Relaxed structures from a DFT study of SiH3SiH2 adsorbed on Ni-terminated δ-Ni2Si(100) (axes b < a < c) precovered with 13.4 Si per nm²

They can include metastable forms and reference structures, such as a clean host or a free molecule. Learned potentials proposed many of the starting structures, and made any amorphous part.

A slab (H5Ni48Si40), relaxed in rev-vdW-DF2 with the first 32 atoms held:
93
Lattice="10.2355 0 0 -0.551 10.2207 0 0 0 25" pbc="T T F"
Ni 0.311 1.679 6
Ni 7.85 4.234 6
Ni 5.154 6.789 6
Ni 2.457 9.344 6
Ni 4.737 0.949 6.646
Ni 2.041 3.504 6.646
Ni 9.58 6.059 6.646
Ni 6.883 8.614 6.646
Si 9.008 0.055 6.872
Si 6.311 2.61 6.872
Si 3.615 5.165 6.872
Si 0.918 7.72 6.872
Si 2.542 1.332 7.232
Si -0.155 3.887 7.232
Si 7.384 6.443 7.232
Si 4.687 8.998 7.232
Ni 8.507 2.226 7.459
Ni 5.81 4.782 7.459
Ni 3.114 7.337 7.459
Ni 0.417 9.892 7.459
Ni 6.777 0.401 8.104
Ni 4.081 2.956 8.104
Ni 1.384 5.511 8.104
Ni 8.923 8.067 8.104
Ni 0.762 2.154 8.508
Ni 8.3 4.709 8.508
Ni 5.604 7.264 8.508
Ni 2.907 9.819 8.508
Ni 9.268 0.329 9.154
Ni 6.571 2.884 9.154
Ni 3.874 5.439 9.154
Ni 1.178 7.994 9.154
Si 5.005 1.227 9.306
Si 2.299 3.784 9.293
Si 9.843 6.336 9.316
Si 7.144 8.893 9.291
Si 8.762 2.51 9.697
Si 6.086 5.053 9.687
Si 3.385 7.596 9.733
Si 0.657 10.184 9.713
Ni 2.809 1.618 9.884
Ni 0.091 4.155 9.932
Ni 7.645 6.714 9.919
Ni 4.949 9.276 9.909
Ni 7.293 0.903 10.648
Ni 1.85 5.966 10.588
Ni 9.364 8.595 10.64
Ni 4.583 3.492 10.681
Ni 2.394 9.319 11.003
Ni 5.108 6.628 11.133
Ni 0.155 1.594 11.153
Ni 7.727 4.109 11.2
Ni 6.846 8.585 11.548
Ni 4.658 0.908 11.563
Ni 2.026 3.432 11.552
Ni 9.5 6.023 11.592
Si 0.834 7.632 11.897
Si 6.232 2.507 11.987
Si 3.535 5.072 12.048
Si 2.431 1.241 12.092
Si 7.291 6.39 12.147
Si 4.626 8.926 12.144
Si 8.378 10.192 12.117
Si -0.192 3.818 12.174
Ni 3.039 7.353 12.42
Ni 0.441 9.787 12.575
Ni 8.514 2.197 12.84
Ni 5.742 4.774 12.865
Ni 6.64 0.32 13.045
Ni 1.339 5.411 13.031
Ni 3.912 2.725 13.195
Ni 8.757 7.994 13.224
Si 7.84 4.25 13.721
Si 4.915 6.713 13.818
Si 0.219 1.455 13.86
Si 6.641 8.443 14.036
Si 2.158 9.033 14.041
Si 4.46 0.588 14.053
Si 1.851 3.301 14.055
Si 9.515 5.984 14.089
Si 7.198 1.915 14.694
Si 2.679 6.771 14.689
Si 5.403 3.475 14.754
Si -0.262 9.368 14.797
Si 1.114 5.157 15.47
Si 5.77 10.135 15.526
H 7.215 6.659 16.408
Si 5.15 4.298 16.938
H 3.904 5.106 17.121
H 8.271 4.67 17.313
Si 7.073 5.559 17.415
H 5.083 3.109 17.848
H 7.023 6.161 18.781

A slab (H5Ni48Si40), relaxed in rev-vdW-DF2 with the first 32 atoms held:
93
Lattice="10.2355 0 0 -0.551 10.2207 0 0 0 25" pbc="T T F"
Ni 0.311 1.679 6
Ni 7.85 4.234 6
Ni 5.154 6.789 6
Ni 2.457 9.344 6
Ni 4.737 0.949 6.646
Ni 2.041 3.504 6.646
Ni 9.58 6.059 6.646
Ni 6.883 8.614 6.646
Si 9.008 0.055 6.872
Si 6.311 2.61 6.872
Si 3.615 5.165 6.872
Si 0.918 7.72 6.872
Si 2.542 1.332 7.232
Si -0.155 3.887 7.232
Si 7.384 6.443 7.232
Si 4.687 8.998 7.232
Ni 8.507 2.226 7.459
Ni 5.81 4.782 7.459
Ni 3.114 7.337 7.459
Ni 0.417 9.892 7.459
Ni 6.777 0.401 8.104
Ni 4.081 2.956 8.104
Ni 1.384 5.511 8.104
Ni 8.923 8.067 8.104
Ni 0.762 2.154 8.508
Ni 8.3 4.709 8.508
Ni 5.604 7.264 8.508
Ni 2.907 9.819 8.508
Ni 9.268 0.329 9.154
Ni 6.571 2.884 9.154
Ni 3.874 5.439 9.154
Ni 1.178 7.994 9.154
Si 5.002 1.225 9.292
Si 2.303 3.782 9.316
Si 9.846 6.332 9.293
Si 7.146 8.897 9.306
Si 8.776 2.497 9.697
Si 6.089 5.037 9.713
Si 3.357 7.621 9.733
Si 0.673 10.182 9.687
Ni 2.799 1.607 9.919
Ni 0.099 4.147 9.932
Ni 7.655 6.725 9.884
Ni 4.951 9.274 9.91
Ni 7.251 0.944 10.649
Ni 4.585 3.425 10.64
Ni 1.813 6.002 10.588
Ni 9.431 8.598 10.681
Ni 5.131 6.725 11.004
Ni 2.299 9.29 11.133
Ni 0.193 1.549 11.2
Ni 7.774 4.073 11.153
Ni 4.71 0.91 11.549
Ni 2.009 3.422 11.592
Ni 9.508 6.04 11.552
Ni 6.846 8.533 11.563
Si 3.531 5.076 11.897
Si 0.829 7.636 12.048
Si 8.359 10.191 11.987
Si 2.495 1.237 12.147
Si 6.232 2.526 12.118
Si 7.299 6.327 12.092
Si 4.619 8.933 12.145
Si 10.013 3.847 12.175
Ni 3.133 7.263 12.419
Ni 5.704 4.799 12.575
Ni 8.478 2.232 12.842
Ni 0.414 9.823 12.865
Ni 6.703 0.26 13.046
Ni 1.286 5.461 13.031
Ni 4.017 2.786 13.224
Ni 8.701 7.886 13.194
Si 0.329 1.671 13.722
Si 2.394 9.102 13.819
Si 7.631 4.13 13.86
Si 4.58 0.698 14.036
Si 4.859 6.474 14.037
Si 1.97 3.437 14.089
Si 9.387 5.859 14.055
Si 6.538 8.318 14.053
Si 8.267 0.9 14.695
Si 2.573 6.873 14.689
Si 5.324 4.077 14.797
Si 9.372 9.413 14.754
Si 1.044 5.225 15.47
Si 5.765 10.139 15.527
H 2.758 1.19 16.436
Si -0.029 9.207 16.938
H 0.861 8.018 17.117
H 0.694 2.127 17.301
Si 1.652 0.986 17.424
H 9.024 9.055 17.846
H 2.232 0.98 18.802

A slab (H5Ni48Si40), relaxed in rev-vdW-DF2 with the first 32 atoms held:
93
Lattice="10.2355 0 0 -0.551 10.2207 0 0 0 25" pbc="T T F"
Ni 0.311 1.679 6
Ni 7.85 4.234 6
Ni 5.154 6.789 6
Ni 2.457 9.344 6
Ni 4.737 0.949 6.646
Ni 2.041 3.504 6.646
Ni 9.58 6.059 6.646
Ni 6.883 8.614 6.646
Si 9.008 0.055 6.872
Si 6.311 2.61 6.872
Si 3.615 5.165 6.872
Si 0.918 7.72 6.872
Si 2.542 1.332 7.232
Si -0.155 3.887 7.232
Si 7.384 6.443 7.232
Si 4.687 8.998 7.232
Ni 8.507 2.226 7.459
Ni 5.81 4.782 7.459
Ni 3.114 7.337 7.459
Ni 0.417 9.892 7.459
Ni 6.777 0.401 8.104
Ni 4.081 2.956 8.104
Ni 1.384 5.511 8.104
Ni 8.923 8.067 8.104
Ni 0.762 2.154 8.508
Ni 8.3 4.709 8.508
Ni 5.604 7.264 8.508
Ni 2.907 9.819 8.508
Ni 9.268 0.329 9.154
Ni 6.571 2.884 9.154
Ni 3.874 5.439 9.154
Ni 1.178 7.994 9.154
Si 5.003 1.222 9.29
Si 2.303 3.787 9.304
Si 9.844 6.336 9.293
Si 7.146 8.892 9.317
Si 8.751 2.511 9.734
Si 6.066 5.072 9.687
Si 3.383 7.607 9.697
Si 0.697 10.147 9.713
Ni 2.813 1.616 9.882
Ni 0.108 4.164 9.91
Ni 7.64 6.718 9.921
Ni 4.941 9.257 9.931
Ni 7.206 0.89 10.588
Ni 1.857 6.055 10.649
Ni 9.428 8.536 10.639
Ni 4.588 3.488 10.68
Ni 0.291 1.614 11.001
Ni 7.691 4.178 11.135
Ni 5.034 6.657 11.204
Ni 2.381 9.183 11.154
Ni 4.667 0.929 11.549
Ni 1.998 3.426 11.56
Ni 9.549 6.022 11.55
Ni 6.851 8.532 11.595
Si 8.375 10.184 11.897
Si 6.222 2.523 12.05
Si 3.513 5.08 11.989
Si 2.458 1.219 12.089
Si 10.009 3.823 12.146
Si 7.335 6.347 12.149
Si 0.838 7.638 12.12
Si 4.62 8.956 12.174
Ni 8.529 2.148 12.416
Ni 0.311 9.911 12.575
Ni 3.084 7.344 12.842
Ni 5.808 4.713 12.871
Ni 6.682 0.345 13.032
Ni 1.302 5.375 13.046
Ni 3.862 2.782 13.181
Ni 8.857 7.899 13.23
Si 5.169 6.78 13.728
Si 7.789 3.988 13.815
Si 2.242 9.246 13.859
Si 4.546 0.758 14.048
Si 0.021 1.366 14.043
Si 9.417 5.809 14.039
Si 1.703 3.211 14.05
Si 6.808 8.544 14.098
Si 7.967 1.764 14.687
Si 4.52 4.309 14.749
Si 2.867 6.014 14.694
Si -0.063 9.192 14.799
Si 6.433 0.123 15.47
Si 0.92 5.028 15.525
H 2.995 1.472 16.724
Si 5.133 3.839 16.965
H 6.486 3.212 17.081
H 5.135 5.124 17.737
Si 3.456 2.407 17.798
H 2.288 3.221 18.25
H 3.969 1.603 18.948
